Computed values

crystal & space group & case & functional & result \\
\hline
Rb2ScAlF4Cl4 & I4/mmm & - & HSE03 & mixing energy relative to RbScF$_{2}$Cl$_{2}$ and RbAlF$_{2}$Cl$_{2}$ in the P4/mmm structure -13.93 meV atom⁻¹ \\
Cu$_{2}$HgSnS$_{4}$ & I$\bar{4}$2m & As-on-Cu substitution, 1 of 8 replaced & r2SCAN meta-GGA & unit-cell parameter a 5.575 angstrom; cell parameter along the c axis 11.31 angstrom; ⟨d$_{NN}$⟩ (dopant site, 4-fold coordination) 2.545 angstrom; ΔV/V (per-atom volumes) 2.850 % \\